First-principles data

## germanium vacancy close to the Ge(001)/SiO$_{2}$ interface, 4.9 Å into the Ge from interface 1, at a site bonded to 4 Ge
r2SCAN meta-GGA results
remark: one site in one model; a nearby site is lower; a lower state of another sort isn't counted; not converged with the cell's size; the same calculation in HSE06 missed its lab check
effective correlation energy U (charge -3): 0.27 eV